DFT results

HSEsol run on stannite SnCdAg2S4, in the Ag2ZnSnS4 lattice finished: calculated lowest direct bandgap = 1.289 eV
mBJ run on AuK5O2Se (space group #123) (remark: doubtful) finished: mh* (harmonic average over directions) = 3.464 m_0
PET-OMAD-S (machine-learned potential) run on InZnAgS3 (space group #8) (remark: without LO-TO splitting) finished: maximum zone-center phonon frequency (no LO-TO splitting) = 341 cm^-1
r²SCAN run on AlReGe (space group #129) (remark: doubtful) finished: mh* (harmonic average over directions) = 0.250 m_0
GGA-PBEsol run on ordered Zn0.5Hg0.5TiO3 (space group #146) finished: lowest zone-center optical phonon frequency (negative if imaginary) = 83.87 cm^-1, direction-averaged optical dielectric constant = 6.540, directionally averaged long-wavelength refractive index = 2.557, signed birefringence (nε − nω) = -0.191
LDA run on CuZn2As (space group #225) finished: calculated bandgap = 0.0 eV
GGA-PBEsol run on ZnAg3 (space group Pm-3m) finished: volume = 16 Å3/atom
MACE-MPA-0+D3(BJ) (machine-learned potential) run on InMgLiO3 (space group #44) finished: bulk modulus B0 = 132 GPa
HSE06 run on Sr2MnO3 (space group Immm) finished: net magnetization = 0.6 Bohr magnetons per atom
rVV10 run on Zn2Pb3Te5 (space group #160) finished: E_form = -0.4 eV/atom
GGA-PBEsol run on Cu3Nb (space group #139) finished: DOS within ~0.2 eV of EF = 0.377 states/eV per atom, Fermi-surface average of vF = 4.038 10⁵ m/s, GH = 54.04 GPa, modulus of elasticity (Hill average) = 147.7 GPa, intraband plasma frequency ωp (isotropic average) = 3.613 eV, bulk resistivity × MFP, directional mean = 16.83 10⁻¹⁶ Ω m²
DSH run on Cu2Al2S3Te (space group C2), +0.75% biaxial strain in the (100) plane finished: calculated bandgap = 2.9 eV
rVV10 run on Sn2Ti3S5Se5 (space group #156), at 8 gigapascals finished: lowest zone-center optical phonon frequency (negative if imaginary) = 24.82 cm^-1
mBEEF run on AgNa2Cl3 (space group #139) finished: volume = 22 Å3/atom
BEEF-vdW run on ordered In0.6Ga0.4P0.6As0.4 (space group #44) (remark: doubtful: the gap is so narrow that the bands may be crossed or inverted) finished: calculated bandgap = 0.1 eV
r²SCAN run on GaSc3 (space group #139) finished: ρλ product along [001] = 45.09 10⁻¹⁶ Ω m²